compound, symmetry, system, functional, remark, highest zone-center phonon [cm⁻¹]
ordered Cs₀.₄Li₀.₆I, C2/m, external pressure of 2 GPa, DFT (r2SCAN), without LO-TO splitting, 340
Pb₇Sn₃ intermetallic, C2/m, -, DFT-PBEsol, without LO-TO splitting, 83
yttrium bismuth oxide Y₃Bi₅O₄, C2, at the lattice parameters of Y₃Sc₅O₄, SevenNet-0 (machine-learned potential), without LO-TO splitting, 486
Lu2GaAl2N5, I-4m2, -, DFT-PBEsol, without LO-TO splitting, 702
InCl, Cmcm, +1.5% biaxial strain in the (001) plane, DFT-PBEsol, without LO-TO splitting, 128
CHf₂N₂W₂, Imm2, -, MACE-MPA-0 (machine-learned potential), without LO-TO splitting, 568
Mg₂Zn₃Al intermetallic, R-3m, under biaxial strain of -0.8% in the (0001) plane, hybrid DFT (HSE06), without LO-TO splitting, 332
ZrTaNb₂ intermetallic, Fm-3m, -, PET-OMAD-S (machine-learned potential), without LO-TO splitting, 184
LaScNi₂Sn₂ intermetallic, P-3m1, strained +0.75% in shear between [11-20] and [0001], DFT (r2SCAN), without LO-TO splitting, 230
beryllium silver tin telluride BeAg₂SnTe₄, I-42m, -, DFT (r2SCAN), without LO-TO splitting, 441
lead strontium sulfide Pb₂SrS₃, Immm, -, DFT (r2SCAN), without LO-TO splitting, 217
Li2PdH6, Fm-3m, -, DFT (LDA), without LO-TO splitting, 1993
ordered W₀.₅Mo₀.₅O₂, R3m, -, rVV10, without LO-TO splitting, 697
Al₃As₂P, Pmm2, -, GFN1-xTB (tight binding), without LO-TO splitting, 418
Ag4Al, Immm, -, DFT-PBEsol, without LO-TO splitting, 216
beryllium oxide BeO₂, Pa-3, -, r²SCAN+D3(BJ)-ATM, without LO-TO splitting, 963
LiCuAl2Te4, I-4, -, DFT (r2SCAN), without LO-TO splitting, 349
tantalum cobalt germanide TaCoGe, P4/nmm, +1.5% [001] uniaxial strain, hybrid DFT (HSE06), without LO-TO splitting, 338
CoNi₂ intermetallic, I4/mmm, under biaxial strain of +1% in the (001) plane, DFT (r2SCAN), without LO-TO splitting, 286
yttrium scandium gallium nitride YSc₄GaN₆, P-3m1, -, DFT (r2SCAN), without LO-TO splitting, 661
Hf₄PtAg intermetallic, P4/mmm, -, DFT (r2SCAN), without LO-TO splitting, 173
Na2LiRhH6, P-3m1, "+1.6% biaxial strain in the (0001) plane, other dimensions held", hybrid DFT (HSE06), without LO-TO splitting, 1928
AlHfBi intermetallic, P4/nmm, at the lattice parameters of MgHfBi, DFT (r2SCAN), without LO-TO splitting, 238
ordered In₀.₅Al₀.₅As₀.₂₅Sb₀.₇₅, P-4m2, -, DFT (LDA), without LO-TO splitting, 336
ordered NaBa₀.₅Sr₀.₅Bi, P-4m2, -, DFT (r2SCAN), without LO-TO splitting, 155
BiI₂LuO₂, P4mm, -, rVV10, without LO-TO splitting, 461
titanium gallium carbide Ti₆Ga₂C, P4/mmm, +1% [001] uniaxial strain, DFT-PBEsol, without LO-TO splitting, 732
Ta2Ni, P4/nmm, -, DFT (r2SCAN), without LO-TO splitting, 216
SnGe3S2Se2, R3m, "-1.5% biaxial strain in the (0001) plane, other dimensions held", PET-OMat-S (machine-learned potential), without LO-TO splitting, 269
ordered AlP₀.₆₂₅Sb₀.₃₇₅, Pm, under biaxial strain of +0.75% in the (010) plane, DFT-PBEsol, without LO-TO splitting, 433
ordered In₀.₄Al₀.₆As₀.₂P₀.₈, R3m, -, PET-OMAD-S (machine-learned potential), without LO-TO splitting, 450
HfZrRu2Sb2, P-4m2, "+2.4% uniaxial strain along [110], other dimensions held", MACE-MPA-0 (machine-learned potential), without LO-TO splitting, 207